First-principles data

compound, system, theory, remark, transition level above valence band of bixbyite In2O3 (+2/+1) [eV], transition level above valence band of bixbyite In2O3 (+1/0) [eV]
an O vacancy with added N near the interface of amorphous Al2O3 on bixbyite In2O3(001), 0.0 Å into the bixbyite In2O3 from interface 1, TASK, one site in one model; a metastable level in HSE06; includes a wider rearrangement of the stack; the same calculation in HSE06 missed its lab check, 1.14, 0.13